Calculated properties

According to strained cells' stresses (r2SCAN), Cu2CdSiTe2Se2 [Fmm2] has a longitudinal elastic constant c_l (input to AMSET) of 91 GPa.
According to strained cells' stresses (r2SCAN), Mg3SeS2 [No. 15] (temperature: 900, bands: hse06, carriers: holes, doping: 19) has a longitudinal elastic constant c_l (input to AMSET) of 147 GPa.
At the strained cells' stresses (r2SCAN) level, BiAsO4 [I41/a] shows a longitudinal elastic constant c_l (input to AMSET) of 201 GPa.
According to strained cells' stresses (r2SCAN), ZrSnSe4 [No. 44] has a longitudinal elastic constant c_l (input to AMSET) of 38 GPa.
At the strained cells' stresses (r2SCAN) level, ZrSnO4 [Cmmm] shows a longitudinal elastic constant c_l (input to AMSET) of 340 GPa.
According to strained cells' stresses (r2SCAN+rVV10), MgBeSn2P4 [No. 82] has a longitudinal elastic constant c_l (input to AMSET) of 124 GPa.
At the strained cells' stresses (r2SCAN+rVV10) level, Sn2SiTe6 [No. 15] shows a longitudinal elastic constant c_l (input to AMSET) of 29 GPa.
At the strained cells' stresses (r2SCAN) level, Ag4SiO4 (silver orthosilicate) [No. 86] shows a longitudinal elastic constant c_l (input to AMSET) of 88 GPa.
According to strained cells' stresses (r2SCAN+rVV10), Ag2Ga2SeS3 [No. 5] has a longitudinal elastic constant c_l (input to AMSET) of 87 GPa.
According to strained cells' stresses (r2SCAN+rVV10), CdI2-type silicon disulfide [No. 164] has a longitudinal elastic constant c_l (input to AMSET) of 89 GPa.
According to strained cells' stresses (r2SCAN), MgZnSi2P4 [No. 82] has a longitudinal elastic constant c_l (input to AMSET) of 148 GPa.
At the strained cells' stresses (r2SCAN+rVV10) level, SrPb2SnTe4 [R-3m] (temperature: 900, bands: hse06, carriers: holes, doping: 19) shows a longitudinal elastic constant c_l (input to AMSET) of 78 GPa.
According to strained cells' stresses (r2SCAN+rVV10), Sr2SiS4 [No. 4] (temperature: 600, bands: hse06, carriers: holes, doping: 19) has a longitudinal elastic constant c_l (input to AMSET) of 66 GPa.
According to strained cells' stresses (r2SCAN), CaRh2O4 [No. 62] has a longitudinal elastic constant c_l (input to AMSET) of 320 GPa.
According to strained cells' stresses (r2SCAN), KCuTe [P63/mmc] has a longitudinal elastic constant c_l (input to AMSET) of 61 GPa.
According to strained cells' stresses (r2SCAN+rVV10), AgZn2GaS4 [No. 82] (temperature: 600, bands: hse06, carriers: holes, doping: 19) has a longitudinal elastic constant c_l (input to AMSET) of 114 GPa.
At the strained cells' stresses (r2SCAN+rVV10) level, AgMgInSe3 [Cm] shows a longitudinal elastic constant c_l (input to AMSET) of 70 GPa.
According to strained cells' stresses (r2SCAN), Li2PtO2 [No. 71] has a longitudinal elastic constant c_l (input to AMSET) of 166 GPa.
According to strained cells' stresses (r2SCAN), RbF·H2O [No. 62] has a longitudinal elastic constant c_l (input to AMSET) of 34 GPa.
At the strained cells' stresses (r2SCAN+rVV10) level, CaSb2Te4 [No. 166] shows a longitudinal elastic constant c_l (input to AMSET) of 59 GPa.
At the strained cells' stresses (r2SCAN+rVV10) level, AsSe2 [No. 4] shows a longitudinal elastic constant c_l (input to AMSET) of 33 GPa.
At the strained cells' stresses (r2SCAN+rVV10) level, SiTe (silicon monotelluride) [No. 36] shows a longitudinal elastic constant c_l (input to AMSET) of 53 GPa.
According to r2SCAN, ScVO2(SeO3)2 [No. 14] (temperature: 900, carriers: electrons, doping: 19) has a longitudinal elastic constant c_l (input to AMSET) of 79 GPa.
At the strained cells' stresses (r2SCAN+rVV10) level, Ca2ZnP2 [Cmc21] shows a longitudinal elastic constant c_l (input to AMSET) of 113 GPa.
At the strained cells' stresses (r2SCAN) level, Ag2BeSiTe4 [I-42m] shows a longitudinal elastic constant c_l (input to AMSET) of 74 GPa.
At the strained cells' stresses (r2SCAN) level, CuAlSnS4 [No. 74] shows a longitudinal elastic constant c_l (input to AMSET) of 147 GPa.
At the r2SCAN level, GaAlN2 [P3m1] (temperature: 300, carriers: electrons, doping: 19) shows a longitudinal elastic constant c_l (input to AMSET) of 368 GPa.
At the r2SCAN level, Sc2SeS2 [No. 71] (temperature: 600, carriers: electrons, doping: 19) shows a longitudinal elastic constant c_l (input to AMSET) of 111 GPa.
At the strained cells' stresses (r2SCAN) level, Hf3Ni3Sb4 [I-43d] shows a longitudinal elastic constant c_l (input to AMSET) of 229 GPa.
At the strained cells' stresses (r2SCAN+rVV10) level, Sr2ZnS3 [No. 62] shows a longitudinal elastic constant c_l (input to AMSET) of 100 GPa.
According to strained cells' stresses (r2SCAN), NaP5 [No. 62] has a longitudinal elastic constant c_l (input to AMSET) of 70 GPa.
At the strained cells' stresses (r2SCAN+rVV10) level, MgCdZn2Te4 [No. 82] (temperature: 300, bands: hse06, carriers: electrons, doping: 19) shows a longitudinal elastic constant c_l (input to AMSET) of 70 GPa.